DFT results

crystal; system; theory; remark; result
solid Ga2(NMe2)4(Me)2; molecular crystal, space group P21/c, 4 formula units per primitive cell, an ordered model of a disordered crystal; r2SCAN+rVV10//rev-vdW-DF2; "the same calculation in rev-vdW-DF2 missed its lab check on differences between like compounds; melting and decomposition are ignored"; "log10 of the vapor pressure in Pa (25 °C) -2.0; log10 of the vapor pressure in Pa (75 °C) 0.8; log10 of the vapor pressure in Pa (125 °C) 2.9; sublimation temperature at a vapor pressure of 1 Torr 379 K"
ZnCl2 as a crystalline solid; framework structure, space group P21/c, 12 formula units per primitive cell; r2SCAN-D4//rev-vdW-DF2; "the same calculation in rev-vdW-DF2 missed its lab check on differences between like compounds; melting and decomposition are ignored"; "log10 of the vapor pressure in Pa (25 °C) -11.7; log10 of the vapor pressure in Pa (250 °C) -0.9; log10 of the vapor pressure in Pa (300 °C) 0.3; log10 of the vapor pressure in Pa (350 °C) 1.3; sublimation temperature at a vapor pressure of 1 Torr 667 K"
solid Co(tBu-amd)2; molecular crystal, space group Aea2, 2 formula units per primitive cell; r2SCAN+rVV10//rev-vdW-DF2; "the same calculation in rev-vdW-DF2 missed its lab check on differences between like compounds; melting and decomposition are ignored; a very soft mode may overstate the entropy and pressure"; "log10 of the vapor pressure in Pa (25 °C) -2.7; log10 of the vapor pressure in Pa (75 °C) 0.5; log10 of the vapor pressure in Pa (125 °C) 2.9; sublimation temperature at a vapor pressure of 1 Torr 380 K"
Ru(C5H5)(CO)2I as a crystalline solid; molecular crystal, space group P21/c, 4 formula units per primitive cell, an ordered model of a disordered crystal; r2SCAN-D4//rev-vdW-DF2; "the same calculation in rev-vdW-DF2 missed its lab check on differences between like compounds; melting and decomposition are ignored; this method overstates metal-organics' vapor pressures, on average over tenfold"; "log10 of the vapor pressure in Pa (25 °C) 0.0; log10 of the vapor pressure in Pa (50 °C) 1.2; log10 of the vapor pressure in Pa (100 °C) 3.1; log10 of the vapor pressure in Pa (150 °C) 4.5; sublimation temperature at a vapor pressure of 1 Torr 346 K"
solid Ga(iPr-amd)3; molecular crystal, space group R3, 1 formula unit per primitive cell, hypothetical packing copied from the In analogue, an ordered model of a disordered crystal; r2SCAN-D4//rev-vdW-DF2; "the same calculation in rev-vdW-DF2 missed its lab check on differences between like compounds; melting and decomposition are ignored; this method overstates metal-organics' vapor pressures, on average over tenfold"; "log10 of the vapor pressure in Pa (25 °C) -2.8; log10 of the vapor pressure in Pa (125 °C) 2.6; log10 of the vapor pressure in Pa (175 °C) 4.4; log10 of the vapor pressure in Pa (225 °C) 5.8; sublimation temperature at a vapor pressure of 1 Torr 387 K"
solid Cu(C7H10)(C5F7O2) (C7H10 has SMILES C=C(C)C#CCC, C5F7O2 has SMILES O=C(C(F)=C([O-])C(F)(F)F)C(F)(F)F); molecular crystal, space group P21/c, 4 formula units per primitive cell; rev-vdW-DF2; "this method missed its lab check on differences between like compounds; melting and decomposition are ignored; this method overstates metal-organics' vapor pressures, on average over tenfold; this functional's sublimation energies depend on the pseudopotentials"; "log10 of the vapor pressure in Pa (25 °C) -0.9; log10 of the vapor pressure in Pa (75 °C) 1.8; log10 of the vapor pressure in Pa (125 °C) 3.8; sublimation temperature at a vapor pressure of 1 Torr 354 K"
solid Zn(C11H25NPSe)2 (C11H25NPSe has SMILES CC(C)N=P([Se-])(C(C)(C)C)C(C)(C)C); molecular crystal, space group P21; r2SCAN+rVV10//rev-vdW-DF2; "the same calculation in rev-vdW-DF2 missed its lab check on differences between like compounds; melting and decomposition are ignored"; "log10 of the vapor pressure in Pa (25 °C) -9.4; log10 of the vapor pressure in Pa (200 °C) 0.3; log10 of the vapor pressure in Pa (250 °C) 1.9; log10 of the vapor pressure in Pa (300 °C) 3.2; sublimation temperature at a vapor pressure of 1 Torr 531 K"
solid C2H10BN (SMILES [BH3-][NH+](C)C); molecular crystal, space group P21/c, 4 formula units per primitive cell; r2SCAN-D4//rev-vdW-DF2; "the same calculation in rev-vdW-DF2 missed its lab check on differences between like compounds; melting and decomposition are ignored"; "log10 of the vapor pressure in Pa (25 °C) 1.4; log10 of the vapor pressure in Pa (75 °C) 3.2; log10 of the vapor pressure in Pa (125 °C) 4.5; sublimation temperature at a vapor pressure of 1 Torr 318 K"
solid Ti(C5H4SiMe3)(C7H7) (C5H4SiMe3 has SMILES C[Si](C)(C)c1cc[cH-]c1, C7H7 has SMILES C1=CC=C[CH-]C=C1); molecular crystal, space group P21/c, 4 formula units per primitive cell, hypothetical packing copied from the Zr analogue; PBE0-D4//rev-vdW-DF2; "the same calculation in rev-vdW-DF2 missed its lab check on differences between like compounds; melting and decomposition are ignored; this method overstates metal-organics' vapor pressures, on average over tenfold"; "log10 of the vapor pressure in Pa (25 °C) 0.5; log10 of the vapor pressure in Pa (75 °C) 2.8; log10 of the vapor pressure in Pa (125 °C) 4.5; log10 of the vapor pressure in Pa (175 °C) 5.8; sublimation temperature at a vapor pressure of 1 Torr 332 K"
solid Al2(C2H7N2)2(Me)4 (C2H7N2 has SMILES CN(C)[NH-]); molecular crystal, space group P-1, 1 formula unit per primitive cell, hypothetical packing copied from the Ga analogue; rev-vdW-DF2; "this method missed its lab check on differences between like compounds; melting and decomposition are ignored; this method overstates metal-organics' vapor pressures, on average over tenfold; a very soft mode may overstate the entropy and pressure; this functional's sublimation energies depend on the pseudopotentials"; "log10 of the vapor pressure in Pa (25 °C) -0.2; log10 of the vapor pressure in Pa (75 °C) 2.3; log10 of the vapor pressure in Pa (125 °C) 4.2; sublimation temperature at a vapor pressure of 1 Torr 343 K"
bulk crystalline platinum acetylacetonate [Pt(acac)2]; molecular crystal, space group P-1, 1 formula unit per primitive cell; r2SCAN+rVV10//rev-vdW-DF2; "the same calculation in rev-vdW-DF2 missed its lab check on differences between like compounds; melting and decomposition are ignored"; "log10 of the vapor pressure in Pa (25 °C) -6.7; log10 of the vapor pressure in Pa (125 °C) -0.9; log10 of the vapor pressure in Pa (175 °C) 1.1; log10 of the vapor pressure in Pa (225 °C) 2.6; sublimation temperature at a vapor pressure of 1 Torr 482 K"
Mo2(O2CCF3)4 as a crystalline solid; molecular crystal, space group P-1, 1 formula unit per primitive cell; PBE0-D4//rev-vdW-DF2; "the same calculation in rev-vdW-DF2 missed its lab check on differences between like compounds; melting and decomposition are ignored; this method overstates metal-organics' vapor pressures, on average over tenfold; a very soft mode may overstate the entropy and pressure"; "log10 of the vapor pressure in Pa (25 °C) -1.5; log10 of the vapor pressure in Pa (50 °C) 0.1; log10 of the vapor pressure in Pa (100 °C) 2.7; log10 of the vapor pressure in Pa (150 °C) 4.6; sublimation temperature at a vapor pressure of 1 Torr 361 K"
SiCl4 as a crystalline solid; molecular crystal, space group P21/c, 4 formula units per primitive cell, hypothetical packing copied from the Ge analogue; r2SCAN+rVV10//rev-vdW-DF2; "the same calculation in rev-vdW-DF2 missed its lab check on differences between like compounds; melting and decomposition are ignored"; "log10 of the vapor pressure in Pa (-100 °C) -0.4; log10 of the vapor pressure in Pa (-50 °C) 2.6; log10 of the vapor pressure in Pa (0 °C) 4.5; log10 of the vapor pressure in Pa (25 °C) 5.2; sublimation temperature at a vapor pressure of 1 Torr 213 K"
AlCl3 as a crystalline solid; layered structure, space group C2/m, 2 formula units per primitive cell; r2SCAN+rVV10//rev-vdW-DF2; "the same calculation in rev-vdW-DF2 missed its lab check on differences between like compounds; melting and decomposition are ignored"; "log10 of the vapor pressure in Pa (25 °C) -4.4; log10 of the vapor pressure in Pa (100 °C) 0.1; log10 of the vapor pressure in Pa (150 °C) 2.3; log10 of the vapor pressure in Pa (200 °C) 3.9; sublimation temperature at a vapor pressure of 1 Torr 419 K"
solid Hf(C8H13O3)4 (C8H13O3 has SMILES CC([O-])=CC(=O)OC(C)(C)C); molecular crystal, space group I41/a, 2 formula units per primitive cell, hypothetical packing copied from the Zr analogue; r2SCAN+rVV10//rev-vdW-DF2; "the same calculation in rev-vdW-DF2 missed its lab check on differences between like compounds; melting and decomposition are ignored; a very soft mode may overstate the entropy and pressure"; "log10 of the vapor pressure in Pa (25 °C) -13.6; log10 of the vapor pressure in Pa (200 °C) -0.6; log10 of the vapor pressure in Pa (250 °C) 1.5; log10 of the vapor pressure in Pa (300 °C) 3.2; sublimation temperature at a vapor pressure of 1 Torr 540 K"
solid Ga(PMe3)H3; molecular crystal, space group P21/m, 2 formula units per primitive cell; r2SCAN+rVV10//rev-vdW-DF2; "the same calculation in rev-vdW-DF2 missed its lab check on differences between like compounds; melting and decomposition are ignored"; "log10 of the vapor pressure in Pa (-25 °C) -1.1; log10 of the vapor pressure in Pa (25 °C) 1.6; log10 of the vapor pressure in Pa (75 °C) 3.5; sublimation temperature at a vapor pressure of 1 Torr 310 K"